Calculated properties

La3ScSe4O4 (space group C2)
functional: PBEsol
remark: doubtful
hole mass (harmonic mean over directions): 0.418 m_e